First-principles data

Within DFT-PBEsol, a substitutional arsenic impurity (As_{Fe}) in hcp Fe (1 in 36) (remark: doubtful: it relaxed to a cell whose proportions differ from the given one's by over 8%) is found to have a substitution energy of 0.04 eV.
Pb substituting for As (8-fold site) in Ta2As3P (space group C2/m) (1 in 18) was studied in PET-OMAD-S (machine-learned potential), where its substitution energy equals 2.21 eV.
Within r2SCAN+SOC, scandium on the hafnium site (Sc_{Hf}) (6-fold site) in intermetallic Hf5IrGa2 (space group Fmmm) (1 in 20) (remark: doubtful: it includes the strain energy of another functional's geometry) is found to have a substitution energy of 0.00 eV.
Within DFT-HSE06, Mo substituting for Si (site 3 of 3) in 6H-SiC (space group P63mc) (1 in 24) (remark: doubtful: it includes the strain energy of another functional's geometry) is found to have a substitution energy of 4.11 eV.
H substituting for O in HfGeO4 (space group I41/a) (1 in 16) was studied in r2SCAN+D3(BJ)-ATM (remark: doubtful: it includes the strain energy of another functional's geometry), where its substitution energy equals 5.53 eV.
Within DFT-r2SCAN, cadmium on the silver site (Cd_{Ag}) in RbAgZnSe2 (rubidium silver zinc selenide) (space group C2/m) (1 in 6) is found to have a substitution energy of 0.92 eV.
Within rVV10, chlorine on the selenium site (Cl_{Se}) (site 1 of 4) in ZrSn3Se8 (zirconium tin selenide) (space group P-1) (1 in 16) is found to have a substitution energy of -1.54 eV.
Platinum on the nickel site (Pt_{Ni}) (site 2 of 3) in Pd3Ni3GeSi5 (space group P4mm) (1 in 12) was studied in DFT-PBEsol, where its substitution energy equals -0.37 eV.
O substituting for N (site 2 of 2) in Hf5N4 (space group R-3m) (1 in 16) was studied in r2SCAN+rVV10, where its substitution energy equals -0.91 eV.
Within AM05, Pd substituting for Ni in Ti2Ni (space group Fd-3m) (1 in 8) (remark: doubtful: it includes the strain energy of another functional's geometry) is found to have a substitution energy of -0.19 eV.
Pt substituting for Al (site 1 of 3) in TiAl2 (space group Cmmm) (1 in 24) was studied in optPBE-vdW (remark: doubtful: it includes the strain energy of another functional's geometry), where its substitution energy equals -1.35 eV.
Within DFT-r2SCAN, zinc on the gallium site (Zn_{Ga}) in intermetallic RuPdGaAl (space group F-43m) (1 in 8) is found to have a substitution energy of -0.08 eV.
Within DFT-HSE06, As substituting for Sn (site 4 of 8) in AuCuSn2 (space group P3m1) (1 in 24) (remark: doubtful: it includes the strain energy of another functional's geometry) is found to have a substitution energy of 0.56 eV.
Ru substituting for Rh in Ti2Rh (space group I4/mmm) (1 in 9) was studied in r2SCAN+SOC (remark: doubtful), where its substitution energy equals 0.23 eV.
Within DFT-HSE06, Cd substituting for Hg in AgCuHgSiSe4 (space group I-4) (1 in 4) (remark: doubtful: it includes the strain energy of another functional's geometry) is found to have a substitution energy of -0.88 eV.
Within AM05, mercury on the gallium site (Hg_{Ga}) in TlSe-type In0.5Ga0.5Se (space group I4/mcm) (1 in 8) (remark: doubtful: it includes the strain energy of another functional's geometry) is found to have a substitution energy of 1.05 eV.
Within DFT-HSE06, tungsten on the tantalum site (W_{Ta}) (8-fold site) in intermetallic Ta4Al3 (space group P6/mmm) (1 in 16) is found to have a substitution energy of 0.66 eV.
Within MS1, tin on the silicon site (Sn_{Si}) in BaAu2SiSe4 (space group I222) (1 in 4) (remark: doubtful: it includes the strain energy of another functional's geometry) is found to have a substitution energy of 0.29 eV.
Aluminum on the manganese site (Al_{Mn}) in CsMnAs (cesium manganese arsenide) (space group P4/nmm) (1 in 8) was studied in SOGGA11 (remark: doubtful: it includes the strain energy of another functional's geometry), where its substitution energy equals -0.60 eV.
Ga substituting for Al in Fe5Al2Si (space group Fmmm) (1 in 8) was studied in DFT-r2SCAN (remark: doubtful: the cells may be in different spin or electronic states, so their differences needn't come from the stated change), where its substitution energy equals -0.18 eV.
Nitrogen on the sulfur site (N_{S}) in TiS (titanium sulfide) (space group P-6m2) (1 in 18) was studied in DFT-r2SCAN, where its substitution energy equals 1.46 eV.
Molybdenum on the tungsten site (Mo_{W}) (site 3 of 3) in V2W3C2N3 (space group P3m1) (1 in 12) was studied in DFT-r2SCAN, where its substitution energy equals -0.21 eV.
Zr substituting for Y (next to 4 P) in Y4AsP2 (space group P21/m) (1 in 16) was studied in DFT-HSE06, where its substitution energy equals 1.06 eV.
Manganese on the zinc site (Mn_{Zn}) in Cu2ZnGeTe4 (space group I-4) (1 in 4) was studied in MACE-MPA-0 (machine-learned potential), where its substitution energy equals 0.62 eV.